gas-phase dissociation AlMe2F⁻ → AlMeF + CH3⁻
functional: ωB97M-V//ωB97X-D3(BJ)
remark: not checked against measurements; the ion is at best metastable
dissociation energy at 0 K: 3.56 eV

gas-phase reaction SiF2(CH3)2 → SiF(CH2)(CH3) + HF
functional: RPBE//PBE0-D3(BJ)
remark: not checked against measurements
reaction enthalpy at 298 K: 353.0 kJ/mol

gaseous SrH2, name: strontium dihydride
functional: ωB97X-D3(BJ)
zero-point energy: 0.167 eV

alpha-quartz SiO2 in P3221, Ge on Si's site next to interstitial H, charge 0, spin 1/2, about C1 symmetry, nucleus: O with 2 Si at 1.61 to 1.62 Å, 2.79 Å from the atom with the most spin
functional: r²SCAN on HSE06 geometries
remark: this charge is never the stable one; in a test radical the isotropic part was over 25% off the all-electron value
isotropic ¹⁷O hyperfine coupling a: -69.0 MHz
axial ¹⁷O hyperfine coupling b (A∥ = a + 2b): -9.86 MHz

pristine TiN(100), reaction [CH3O]* + Ru(EtCp)2 → EtCp* + [CH3O]Ru(EtCp) (Ru(EtCp)2 = bis(ethylcyclopentadienyl)ruthenium) at a full inhibitor layer of trimethoxy(propyl)silane (bound by Si(nPr)(OMe)3 → SiC5H13O2* + CH3O*; 1.7 per nm²), 1.78 nm² cell, gas at 10 Pa
functional: transition-state theory on r²SCAN+rVV10
remark: not checked against measurements; from a constrained structure, not a true saddle; its electronic state is in doubt; the final products' energy is unknown; with estimated vibrations
log10 of the net rate per site in s⁻¹, ignoring competing reactions (150 °C): -65.8
log10 of the net rate per site in s⁻¹, ignoring competing reactions (250 °C): -53.4
log10 of the net rate per site in s⁻¹, ignoring competing reactions (350 °C): -45.0

lone Ru adatom on a suspended 1H-MoS$_{2}$ sheet, one layer thick, strained 6% in biaxial tension, with two nearest S vacancies on opposite surfaces
functional: RPBE on r²SCAN+rVV10 geometries
remark: not checked against measurements; assumes that the spin changes freely; leaving the opening costs more
barrier to pass through the sheet from where it lands: 0.54 eV
barrier to pass through the sheet from its deepest site: 0.76 eV

wurtzite AlN in P6$_{3}$mc, N$_{Al}$ defect, net spin 0 μB at charge +2 and 1 μB at charge +1
functional: HISS
remark: a lower electronic state was found; such values missed their lab check
vertical emission energy if radiative (electron capture at charge +2): 1.86 eV
vertical photoionization energy (electron release from charge +1): 6.34 eV
vertical emission energy if radiative (hole capture at charge +1): 0.28 eV
vertical photoionization energy (hole release from charge +2): 4.76 eV

α-Al$_{2}$O$_{3}$ (0001) (hydroxylated, bridging OH: 15.3 nm⁻²), Cl atom (in Cl3HMoO; bonded to Mo; one of 3 alike) of the adsorbed product of the step O-MoCl4* + H2O → O-MoCl3(OH)* + HCl (earlier: MoCl5 binds at O-H and loses Cl as HCl), coverage 0.73 per nm²
functional: r²SCAN ΔSCF on r²SCAN+rVV10 geometries
remark: not checked against measurements; the product may have lower forms
core-level Cl 2p3/2 binding-energy shift (relative to Cl bonded to H in gaseous HCl): -4.61 eV
initial-state part of the Cl 2p3/2 shift (relative to Cl bonded to H in gaseous HCl): -1.97 eV
final-state (screening) part of the Cl 2p3/2 shift (relative to Cl bonded to H in gaseous HCl): -2.64 eV

wurtzite AlN(0001) thin-film capacitor with its top and bottom Ta(110) electrodes shorted together, 8 cation planes thick, bcc Ta strained to fit the film, abrupt single-domain model, at the interface that the polarization points toward
functional: r²SCAN+rVV10
remark: not checked against measurements
distance from the film's outermost cations to the electrode's first plane: 2.52 Å
buckling of the electrode's first plane: 0.28 Å
Bader charge of the nearer half of the electrode: -0.74 e/nm²
mean Bader charge of the film's outermost N: -2.40 e
greatest height of the film's N beyond its outermost cations: -0.62 Å

gas-phase dissociative electron attachment e⁻ + AsH2(SMe) → AsH2 + SMe⁻
functional: CCSD(T)//ωB97X-D3(BJ)
remark: not checked against measurements
thermochemical threshold energy at 0 K: 0.61 eV

N2 adsorbed on Si-terminated tetragonal MoSi2(112)
functional: r²SCAN+rVV10//rev-vdW-DF2
remark: the same calculation in rev-vdW-DF2 missed its lab check on binding energies
harmonic free energy of adsorption at 10 Pa (200 °C): 0.74 eV
harmonic free energy of adsorption at 10 Pa (300 °C): 0.91 eV
harmonic free energy of adsorption at 10 Pa (400 °C): 1.08 eV

CHC(O)CF$_{2}$O_ads on copper (111)
functional: rev-vdW-DF2
shortest bond from adsorbate C to surface Cu: 1.97 Å
shortest bond from adsorbate O to surface Cu: 2.00 Å
C-H bond length within the adsorbate: 1.11 Å
longest C-C bond length within the adsorbate: 1.55 Å
longest C-O bond length within the adsorbate: 1.35 Å
longest C-F bond length within the adsorbate: 1.38 Å

gas-phase dissociative ionization e⁻ + BMe(OH) → BMe + OH⁺ + 2 e⁻
functional: r²SCAN-D4//ωB97X-D3(BJ)
remark: not checked against measurements
thermochemical threshold energy at 0 K: 18.47 eV

clean Mo(110) surface, reaction Mo(NtBu)2(NMe2)2 → Mo(NtBu)2(NMe2)* + NMe2* (Mo(NtBu)2(NMe2)2 = bis(tert-butylimido)bis(dimethylamido)molybdenum) at a full inhibitor layer of aniline (bound by aniline → C6H6N* + ½ H2; 2.6 per nm²), 1.54 nm² cell
functional: optB88-vdW//r²SCAN+rVV10
remark: not checked against measurements; from a constrained structure, not a true saddle
transition-state energy (relative to the separated reactants): 2.31 eV
activation barrier (from the adsorbed state): 3.39 eV
shift of the transition-state energy by the inhibitor (inhibited less uninhibited surface, each at its best site): 6.33 eV

SiCl$_{2}$F* dissociation into SiClF* and Cl* on the Si-terminated C49-TiSi$_{2}$(021) surface (a < c < b)
functional: rev-vdW-DF2
remark: not checked against measurements
reaction energy (each species adsorbed separately): -0.57 eV

H-terminated Si(111) (one H per surface Si atom), etch step (*Si)SiCl3 + H2O(g) → *SiH + SiCl3(OH)(g) (H2O breaking the last Si-Si back bond), 1.15 nm² cell
functional: RPBE//r²SCAN+rVV10
remark: not checked against measurements
adsorption energy before reaction (negative if bound): 0.07 eV
reaction energy (from the separated reactants to the separated products): -1.05 eV
reaction energy (from the separated reactants to the adsorbed products, before desorption): -0.92 eV
desorption energy of the gaseous product: -0.13 eV

free-standing (011) slab of polar orthorhombic (Pca21) Hf$_{0.5}$Zr$_{0.5}$O$_{2}$ with 8 cation layers, polar axis c, Hf and Zr in alternate planes, with 4 H2O taken up on each face per 37 Å² cell
functional: r²SCAN+rVV10
remark: not checked against measurements; includes the effect of the field from its faces' net charge
excess stress per face along the cell's 5.25 Å edge (positive if tensile): -1.35 N/m
excess stress per face perpendicular to the cell's 5.25 Å edge (positive if tensile): -2.36 N/m
magnitude of the shear excess stress per face along the cell's 5.25 Å edge: 0.12 N/m

gaseous Hdmpd, 10 Pa in 100 Pa of N2, Hdmpd: 2,4-dimethyl-1,3-pentadiene, dmpd: 2,4-dimethylpentadienyl
functional: unimolecular rate theory on ωB97M(2)//PBE0-D3(BJ)
remark: the same calculation in ωB97M-V missed its lab check on main-group rates; faster routes may be missing
log10 of an upper bound on the total one-step unimolecular decomposition rate in s⁻¹ (100 °C): -32.8
log10 of an upper bound on the total one-step unimolecular decomposition rate in s⁻¹ (200 °C): -21.8
log10 of an upper bound on the total one-step unimolecular decomposition rate in s⁻¹ (300 °C): -14.6
log10 of an upper bound on the total one-step unimolecular decomposition rate in s⁻¹ (400 °C): -9.5
temperature at which an upper bound on the total one-step unimolecular decomposition rate reaches 0.01 s⁻¹: 640 °C

O interstitial in amorphous InGaZnO$_{4}$, at a site where it rests at charge 0 as a peroxide ion, with O bonded to In at 2.24 Å, In at 2.25 Å, In at 2.30 Å, and O bonded to Ga at 2.09 Å, Ga at 2.32 Å, Fermi level at the conduction band minimum, against ½O2
functional: HSE06 (relaxed in HSE06)
remark: a learned potential made the glass; not checked against measurements, and a related check on crystals missed; one site in one model
formation energy (charge 0): 1.13 eV
formation energy (charge -1): 0.17 eV
formation energy (charge -2): -1.04 eV

gaseous IrOCl2⁻, triplet, anion of: dichlorooxoiridium
functional: ωB97M-V//ωB97X-D3(BJ)
remark: the singlet is spin-contaminated, so the true gap is probably about twice this
electronic energy of the singlet relative to the triplet: 0.22 eV

polar o-ZrO$_{2}$ co-doped with cation-site Al (6.25%) and anion-site F (3.12%), stress-free, one quasi-random Zr30Al2O62F2 cell
functional: PBEsol
remark: not checked against measurements
lattice constant a: 5.262 Å
lattice constant b: 5.033 Å
lattice constant c: 5.061 Å

β-ZrF4(100), reaction Zr* + 4 F* + 3 HCOOH(g) → Zr vacancy + ZrF(HCOO)3(g) + 3 HF(g) at a top Zr atom (originally bonded to 6 F), 1.54 nm² cell
functional: rev-vdW-DF2//r²SCAN+rVV10
remark: r2SCAN+rVV10 missed its lab check on which materials etch
overall reaction energy per atom removed: 3.29 eV

Hf$_{0.5}$Zr$_{0.5}$O$_{2}$:Y (Pca2₁, 6.25% cation-site substitution, 1.56% of O sites vacant for charge balance), (001) film at -2% biaxial strain, one quasi-random Hf15Zr15Y2O63 cell, uniform polarization reversal with the polar and spacer layers swapping roles
functional: r²SCAN+rVV10
remark: this method missed its lab check; real films switch at far lower fields
intrinsic coercive field from the path's steepest slope (forward): 10.7 MV/cm
intrinsic coercive field from the path's steepest slope (backward): 8.3 MV/cm

cyclo[CH(SiCl)CHCHCHCH](ads) → C5H5(ads) + SiCl(ads) over Si-terminated NiSi$_{2}$ (111)
functional: harmonic transition-state theory on RPBE//rev-vdW-DF2
log10 of the forward rate constant in s⁻¹ (200 °C): 8.1
log10 of the forward rate constant in s⁻¹ (300 °C): 9.2
log10 of the forward rate constant in s⁻¹ (400 °C): 10.0
log10 of the backward rate constant in s⁻¹ (300 °C, per site at unit coverages): 8.2

zinc blende Si$_{0.5}$Ge$_{0.5}$, H$_{i}$–H$_{i}$, an ordered alloy, charge 0
functional: r²SCAN
remark: such values missed their lab check; one k-point can split like atoms by about 0.3 eV; the frozen core may make Si's shifts 10 to 20% too large
initial-state Si 2p binding-energy shift from the perfect crystal (mean over 2 atoms 2.4 Å from the defect's centre): 0.03 eV
initial-state Si 2p binding-energy shift from the perfect crystal (mean over 2 atoms 2.5 Å from the defect's centre): 0.04 eV
initial-state Si 2p binding-energy shift from the perfect crystal (mean over 4 atoms 4.6 Å from the defect's centre): 0.00 eV

gaseous MoOBr2, name: dibromooxomolybdenum
functional: B2GP-PLYP-D3(BJ)//ωB97X-D3(BJ)
remark: the singlet is spin-contaminated, so the true gap is probably about twice this
electronic energy of the singlet relative to the triplet: 0.26 eV

(La, Li) co-doped SrTiO$_{3}$ perovskite (1 La and 1 Li on Sr sites per 4 f.u.), lowest arrangement found, stress-free, space group Cm, pseudocubic axes a ≤ b ≤ c
functional: PBEsol on r²SCAN+rVV10 geometries
remark: this method missed its lab check
optical permittivity along a: 5.97
optical permittivity along b: 5.80
optical permittivity along c: 5.74

Ti_Zn with added H near the a-HfO$_{2}$/a-InGaZn$_{4}$O$_{7}$ interface, 2.0 Å into the amorphous InGaZn4O7 from interface 1
functional: HISS
remark: one site in one model; an unsure charge correction; not checked against measurements
binding energy (positive if bound) relative to a free H atom (Fermi level at the VBM of amorphous InGaZn4O7): 6.02 eV
binding energy (positive if bound) relative to a free H atom (Fermi level at mid-gap of amorphous InGaZn4O7): 4.33 eV
binding energy (positive if bound) relative to a free H atom (Fermi level at the CBM of amorphous InGaZn4O7): 2.63 eV

pašavaite (Pd$_{3}$Pb$_{2}$Te$_{2}$), r2SCAN structure, axes a < c < b
functional: r²SCAN
mean Fermi velocity: 6.52 ×10⁵ m/s

reaction Ru(tmm)* → Ru* + tmm* on Al-terminated RuAl(100), tmm: trimethylenemethane
functional: r²SCAN+rVV10//rev-vdW-DF2
remark: this method puts whole depositions too far uphill
reaction energy (each species adsorbed separately): 0.43 eV

surface-bound C$_{2}$H$_{2}$ on silicon-terminated Mo$_{5}$Si$_{3}$(110)
functional: r²SCAN+rVV10//rev-vdW-DF2
remark: the same calculation in rev-vdW-DF2 missed its lab check
adsorption energy (negative if bound): -2.94 eV
formation energy (against CH4(g) and H2(g)): 1.97 eV

H-covered Ru(0001) (θ = 1 ML, fcc sites), surface Ru atom (bonded to 2 H and 9 Ru, and to N of the adsorbate; level with the adsorbate-free surface's top heavy atom; one of 2 alike) beside intact adsorbed NO, coverage 0.99 per nm²
functional: RPBE ΔSCF on r²SCAN+rVV10 geometries
remark: a bond of the surface opens
core-level Ru 3d5/2 binding energy (from the Fermi level, calibrated to one measured line): 279.83 eV
core-level Ru 3d5/2 binding-energy shift (relative to the substrate's own line): -0.16 eV